Simulation summary

Calculations on CuBO2 (space group C2/c) with rVV10 yield a highest Gamma-point phonon wavenumber of the calculated cell of 1184 cm-1.
With r2SCAN+rVV10, we obtain for B2F2O2PbS (space group Cm, No. 8) a highest Gamma-point phonon wavenumber of the calculated cell of 1053 cm-1.
Calculations on indium digermanate (In2Ge2O7) (space group P21/c, No. 14) with HSE yield a highest Gamma-point phonon wavenumber of the calculated cell of 1072 cm-1.
With HSE, we obtain for Cd2InKSe3Te (space group Cm, No. 8) a highest Gamma-point phonon wavenumber of the calculated cell of 209.2 cm-1.
With SevenNet-0 (machine-learned potential), we obtain for Cu2S2SiTe (space group Imm2, No. 44) a highest Gamma-point phonon wavenumber of the calculated cell of 485.4 cm-1.
Calculations on CdZn3SeS2Te (space group Cm) with r²SCAN yield a highest Gamma-point phonon wavenumber of the calculated cell of 285.8 cm-1 and a mixing enthalpy with respect to Cm CdZn3S3Te and Cm CdZn3Se3Te of 5.818 meV per atom.
Calculations on Zn3SO2 (space group Pm) with HSE yield a highest Gamma-point phonon wavenumber of the calculated cell of 537.8 cm-1 and a mixing enthalpy with respect to R3m ZnO and R3m ZnS of 109.6 meV per atom.
With HSE, we obtain for Cu2ZnSiSeSTe2 (space group Cm) a highest Gamma-point phonon wavenumber of the calculated cell of 442.4 cm-1 and a mixing enthalpy with respect to Fmm2 Cu2ZnSiS2Te2 and Fmm2 Cu2ZnSiSe2Te2 of -1.030 meV per atom.
Calculations on CoGeY (space group P4/nmm, No. 129) with PET-OMat-S (machine-learned potential) yield a highest Gamma-point phonon wavenumber of the calculated cell of 247.3 cm-1.
With MACE-MPA-0 (machine-learned potential), we obtain for Al2AsIn2N2P (space group Pmm2, No. 25) (remark: doubtful: it relaxed to a cell whose proportions differ from the given one's by over 8%) a highest Gamma-point phonon wavenumber of the calculated cell of 625.3 cm-1 and a mixing enthalpy with respect to Pmm2 In4N2PAs and Pmm2 Al4N2PAs of 15.04 meV per atom.
With MACE-MPA-0 (machine-learned potential), we obtain for cubic double perovskite MnO6Sr2W (space group Fm-3m, No. 225) a highest Gamma-point phonon wavenumber of the calculated cell of 814.4 cm-1.
With r²SCAN, we obtain for CaGeO8Sr5 (space group Immm, No. 71) a highest Gamma-point phonon wavenumber of the calculated cell of 503.1 cm-1 and a mixing enthalpy with respect to Fm-3m Ca6GeO8 and Fm-3m Sr6GeO8 of 14.02 meV per atom.
With PET-OMat-S (machine-learned potential), we obtain for HfMnV2 (space group Immm, No. 71) a highest Gamma-point phonon wavenumber of the calculated cell of 269.3 cm-1.
With MACE-MPA-0 (machine-learned potential), we obtain for Hg4MgO5 (space group I-4, No. 82) a highest Gamma-point phonon wavenumber of the calculated cell of 474.3 cm-1.
Calculations on CsCl-type MnRh with r²SCAN (remark: not the ground state; doubtful) yield a highest Gamma-point phonon wavenumber of the calculated cell of 214.1 cm-1.
With PET-OMat-S (machine-learned potential), we obtain for AlIrRuTi (space group F-43m, No. 216) a highest Gamma-point phonon wavenumber of the calculated cell of 350.9 cm-1.
With HSE, we obtain for Ba2ZnO2Br2 (space group C2/m) a highest Gamma-point phonon wavenumber of the calculated cell of 685.4 cm-1.
With r²SCAN, we obtain for CdGaInO6Si (space group R3, No. 146) a highest Gamma-point phonon wavenumber of the calculated cell of 724.6 cm-1 and a mixing enthalpy with respect to R3 CdIn2SiO6 and R3 CdGa2SiO6 of -22.18 meV per atom.
Calculations on Mg3NiO4 (space group Pm-3m, No. 221) (-3% uniaxial strain parallel to [110]) with GGA-PBEsol yield a highest Gamma-point phonon wavenumber of the calculated cell of 569.5 cm-1, a maximum atom-resolved spin moment of 1.268 μ_B, a strain energy Es of 8.028 meV per atom and a uniaxial stress (tension positive) of -9.549 GPa.
Calculations on barium aluminum niobate (Ba2AlNbO6) (space group Fm-3m, No. 225) with r²SCAN yield a highest Gamma-point phonon wavenumber of the calculated cell of 761.5 cm-1.
With r²SCAN, we obtain for Na2S3SeSnZr (space group Pm, No. 6) a highest Gamma-point phonon wavenumber of the calculated cell of 284.4 cm-1 and a mixing enthalpy with respect to P2/m Na2SnZrSe4 and P2/m Na2SnZrS4 of 5.314 meV per atom.
With HSE, we obtain for Ag2AsCu4PS8 (space group Pm, No. 6) a highest Gamma-point phonon wavenumber of the calculated cell of 518.7 cm-1 and a mixing enthalpy with respect to Pmn21 AgCu2PS4 and Pmn21 AgCu2AsS4 of 1.333 meV per atom.
Calculations on PbS3SeSn3 (space group Amm2, No. 38) with PET-OMat-S (machine-learned potential) yield a highest Gamma-point phonon wavenumber of the calculated cell of 211.1 cm-1.
Calculations on O4SeTe (space group Ima2, No. 46) with r²SCAN yield a highest Gamma-point phonon wavenumber of the calculated cell of 825.3 cm-1.
With r²SCAN, we obtain for HfO8Zr3 (space group P1, No. 1) a highest Gamma-point phonon wavenumber of the calculated cell of 753.5 cm-1 and a mixing enthalpy with respect to P21/c HfO2 and P21/c ZrO2 of 0.415 meV per atom.
With HSE, we obtain for silicon(IV) oxide (SiO2) (space group Ama2, No. 40) a highest Gamma-point phonon wavenumber of the calculated cell of 1228 cm-1.
Calculations on Sn2GeSi2C (space group Cm) with GGA-PBEsol yield a highest Gamma-point phonon wavenumber of the calculated cell of 783.3 cm-1 and a mixing enthalpy with respect to Imm2 Ge3Si2C and Imm2 Sn3Si2C of 84.23 meV per atom.
With PET-MAD-S 1.6 (machine-learned potential), we obtain for As3BiTi2 (space group Fmm2, No. 42) a highest Gamma-point phonon wavenumber of the calculated cell of 303.8 cm-1.
With PET-OMat-S (machine-learned potential), we obtain for IrPS (space group P213, No. 198) a highest Gamma-point phonon wavenumber of the calculated cell of 458.4 cm-1.
With MACE-MPA-0 (machine-learned potential), we obtain for Br3Cl3Rb2V2 (space group Pm, No. 6) (remark: not the ground state) a highest Gamma-point phonon wavenumber of the calculated cell of 259.6 cm-1 and a mixing enthalpy with respect to P63/mmc RbVBr3 and P63/mmc RbVCl3 of 1.802 meV per atom.
With GGA-PBEsol, we obtain for As5BGa3In (space group Cm, No. 8) a highest Gamma-point phonon wavenumber of the calculated cell of 590.4 cm-1 and a mixing enthalpy with respect to Imm2 InGa4As5 and Imm2 InB4As5 of 47.55 meV per atom.
Calculations on CdPbSn2Te4 (space group Pmmm, No. 47) with PET-MAD-S 1.6 (machine-learned potential) yield a highest Gamma-point phonon wavenumber of the calculated cell of 114.8 cm-1.